{"formula": "sixth transition state in the aqueous cleavage of the Si-N bond of Si(NH2)2(OH)-NHSiH3 (a cluster model of silicon nitride) by HF", "case": "6 further explicit waters, etchant at 1 mol/L, associative path; at this point: H transfer", "xc": "B3LYP-D4/C-PCM", "silicon–nitrogen separation along the bond to the leaving group [Å]": 1.994, "imaginary frequency (absolute value) [cm⁻¹]": 753}
{"formula": "the third transition state in the aqueous cleavage of the Si-N bond of Si(NH2)(OH)2-N(SiH3)2 (a cluster model of silicon nitride) by OH⁻ with N(CH3)4⁺", "case": "3 further explicit waters, etchant at 1 mol/L, its parts already together, associative path; at this point: H transfer", "xc": "B3LYP-D4/C-PCM", "silicon–nitrogen separation along the bond to the leaving group [Å]": 1.851, "imaginary frequency (absolute value) [cm⁻¹]": 684}
{"formula": "the first intermediate in the aqueous cleavage of the Si-N bond of SiF3-NHBH2 (a cluster model of SiBN) by water (helped by H3PO4)", "case": "3 further explicit waters, etchant at 1 mol/L, associative path; at this point: adduct", "xc": "B3LYP-D4/C-PCM", "silicon–nitrogen separation along the bond to the leaving group [Å]": 1.738, "Si–O bond distance (new bond) [Å]": 1.742, "angle between the newly formed bond and the leaving-group bond [°]": 122}
{"formula": "first intermediate in the aqueous cleavage of the Si-N bond of Si(NH2)2(OH)-NH2 (a cluster model of silicon nitride) by HF with HCl", "case": "3 further explicit waters, etchant at 1 mol/L, its parts already together, associative path; at this point: adduct", "xc": "B3LYP-D4/C-PCM", "silicon–nitrogen separation along the bond to the leaving group [Å]": 1.959}
{"formula": "first transition state for acid hydrolysis with H3O⁺ of the SiBN cluster model SiF3-NHBH2 at its Si-N bond, in water", "case": "3 further explicit waters, etchant at 1 mol/L, associative path; at this point: Si-O forms", "xc": "B3LYP-D4/C-PCM", "silicon–nitrogen separation along the bond to the leaving group [Å]": 1.711, "imaginary frequency (absolute value) [cm⁻¹]": 127, "incipient Si–O bond length [Å]": 2.247, "bond angle between the attacking and departing groups [°]": 83}
{"formula": "transition state of the gas-phase addition WO2Cl2 + SiH3N(CH3)2 → WO(N(CH3)2)(SiH3O)Cl2", "case": "singlet path", "xc": "ωB97X-D3(BJ)", "Si-N distance (breaking bond) [Å]": 2.00, "order of the breaking silicon-nitrogen bond from Mayer analysis": 0.61, "d(W–N) of the forming bond [Å]": 2.14, "W–N Mayer bond order (forming bond)": 0.64, "d(Si–O) of the forming bond [Å]": 1.86, "Si–O Mayer bond order (forming bond)": 0.64}
{"formula": "third TS of NH3-promoted hydrolytic Si–N bond scission in aqueous Si(NH2)F2-NHSiH3 (a molecular model of silicon nitride)", "case": "3 further explicit waters, etchant at 1 mol/L, associative path; at this point: Si-O forms", "xc": "B3LYP-D4/C-PCM", "silicon–nitrogen separation along the bond to the leaving group [Å]": 1.726, "imaginary frequency (absolute value) [cm⁻¹]": 38, "incipient Si–O bond length [Å]": 2.880, "bond angle between the attacking and departing groups [°]": 172}
{"formula": "third intermediate in the aqueous cleavage of the Si-N bond of Si(NHSiH3)(NH2)2-NH2 (a cluster model of silicon nitride) by two HF", "case": "3 further explicit waters, etchant at 1 mol/L, its parts already together, associative path; at this point: adduct", "xc": "B3LYP-D4/C-PCM", "silicon–nitrogen separation along the bond to the leaving group [Å]": 1.706, "Si–F bond distance (new bond) [Å]": 1.716, "angle between the newly formed bond and the leaving-group bond [°]": 92}
{"formula": "third intermediate in the aqueous cleavage of the Si-N bond of Si(NH2)(OH)2-NH2 (a cluster model of silicon nitride) by two HF", "case": "3 further explicit waters, etchant at 1 mol/L, its parts already together, associative path; at this point: adduct", "xc": "B3LYP-D4/C-PCM", "silicon–nitrogen separation along the bond to the leaving group [Å]": 1.952}
{"formula": "the gas-phase protolysis SiH3N(CH3)2 + (CH3)3CNH2 → SiH2(N(CH3)2)(NHC(CH3)3) + H2", "xc": "ωB97X-D3(BJ)", "r_Si–N (new bond in product 1) [Å]": 1.71, "Mayer bond index for the Si-N bond formed in the first product": 1.17, "charge on Si in the first product from Hirshfeld population analysis [e]": 0.37, "second-product H–H separation for the newly formed bond [Å]": 0.76, "Mayer bond order of the new H-H bond in the second product": 1.00}
{"formula": "second intermediate of Si–N bond scission in Si(NH2)3–NH2 (silicon nitride cluster model) by F⁻ in aqueous solution", "case": "2 further explicit waters, etchant at 1 mol/L, associative path; at this point: adduct", "xc": "B3LYP-D4/C-PCM", "silicon–nitrogen separation along the bond to the leaving group [Å]": 1.993, "Si–F bond distance (new bond) [Å]": 1.735, "angle between the newly formed bond and the leaving-group bond [°]": 179}
{"formula": "first activated complex in the rupture of the Si–N linkage of Si(NHSiH3)2(NH2)-NHSiH3 (cluster representing silicon nitride) by H2O with the participation of NH3 in the aqueous phase", "case": "3 further explicit waters, etchant at 1 mol/L, associative path; at this point: Si-O forms and H transfer", "xc": "B3LYP-D4/C-PCM", "silicon–nitrogen separation along the bond to the leaving group [Å]": 1.754, "imaginary frequency (absolute value) [cm⁻¹]": 878, "incipient Si–O bond length [Å]": 1.933, "bond angle between the attacking and departing groups [°]": 88}
{"formula": "third saddle point on the path by which the HF2⁻ anion cleaves the Si–N bond of the silicon nitride model compound Si(OH)3-NHSiH3 in water", "case": "no further explicit waters, etchant at 1 mol/L, associative path; at this point: Si-N breaks", "xc": "B3LYP-D4/C-PCM", "silicon–nitrogen separation along the bond to the leaving group [Å]": 2.745, "imaginary frequency (absolute value) [cm⁻¹]": 84}
{"formula": "the third intermediate in the aqueous cleavage of the Si-N bond of SiF3-NHBH2 (a cluster model of SiBN) by acid hydrolysis with H3O⁺", "case": "3 further explicit waters, etchant at 1 mol/L, associative path; at this point: adduct", "xc": "B3LYP-D4/C-PCM", "silicon–nitrogen separation along the bond to the leaving group [Å]": 1.921}
{"formula": "TS2 for cleavage of the Si–N bond of the SiCN model cluster SiF3-N(CH3)2 by HF in water", "case": "3 further explicit waters, etchant at 1 mol/L, associative path; at this point: 2 H transfers", "xc": "B3LYP-D4/C-PCM", "silicon–nitrogen separation along the bond to the leaving group [Å]": 1.765, "imaginary frequency (absolute value) [cm⁻¹]": 606}
{"formula": "second transition state (TS2) of neutral aqueous hydrolysis of the Si–N bond in the Si3N4 cluster model SiF3–NHSiF3", "case": "3 further explicit waters, in pure water, associative path; at this point: H transfer", "xc": "B3LYP-D4/C-PCM", "silicon–nitrogen separation along the bond to the leaving group [Å]": 1.737, "imaginary frequency (absolute value) [cm⁻¹]": 478}